compound	space group	system	functional	result
As7Fe6Mg2Ni6	P-6	-	r2SCAN meta-GGA	volume 13.7 Å³/atom
C16H2O6N16Se18S2	P-1	-	HSE06+D3	volume 17.4 Å³/atom
Fe3Ge	I4/mmm	(112) facet	r2SCAN+rVV10	work function 4.74 eV
Cr6Ge4Sn2Y	P6/mmm	double counting: fixed, bands: pbesol, kelvin: 600	PBEsol+DMFT at 600 K with a fixed double counting	magnetic ions' share of the states at the poorer edge of the gap by DMFT, taken as 0 if there is no gap or a wide band sets it 0.00 %
Sc2ZrO5	C2/c	-	r2SCAN meta-GGA	volume 11.8 Å³/atom
B8LaPa	P4_2/mnm	plane: (0 0 1), along: 1 0 0	r2SCAN meta-GGA	ideal shear strength of the (001) planes along a 23.8 GPa; shear strain at the peak stress 20 %
Cu3NiO6	C2/m	-	HSE06 hybrid DFT	volume 10.4 Å³/atom
AgAlO6Ti2	Immm	-	r2SCAN meta-GGA	density 4.00 g/cm³; cohesive energy 6.10 eV/atom
CoMn2Y	F-43m	-	r2SCAN meta-GGA	density 6.20 g/cm³; energy above competing phases 234 meV/atom; cohesive energy 3.76 eV/atom; states at Fermi level 0.70 per eV per atom
B4C3Ti3W2	P-6m2	(10-12) facet	r2SCAN meta-GGA	surface energy 3.29 J/m2
F4Ga4H4K9MnO14	C222	-	r2SCAN meta-GGA	energy of formation -1.95 eV/atom
LiMg3NaS4	P3m1	-	HSE06 hybrid DFT	calculated least direct gap 3.94 eV